Calculated properties

With GGA-PBEsol, we obtain for Fe5PtPdNi3 (010) (space group Amm2, orthorhombic) (5.4 Å thick film) a γ_surf of 2.57 J/m2. Calculations on Ti substituting for Sc in Sc4Os7Ge6 (space group Im-3m) (1 in 8) with GGA-PBEsol yield a DOS near E_F (about ±0.4 eV) of 0.672 states/eV per atom. Calculations on the (100) surface of In5P3Sb2 (space group C2) (14.5 Å film) with LDA yield an ionization potential of 4.41 eV. With HSEsol, we obtain for the (110) surface of Sr4Cu2Al3 (space group C2/m) (11.7 Å film) an E_vac − E_F of 2.43 eV.